DFT results

baddeleyite-type hafnium oxide, Nb(Hf)–Vac(O) pair, 4-coordinate O site, mean O–Hf bond length 2.20 Å, spin-only moments 0 μB (charge +1) and 1 μB (charge 0) | DD-r²SCAN | (0/+1) level relative to the valence band maximum 4.26 eV | (0/+1) level's depth below the conduction band minimum 2.32 eV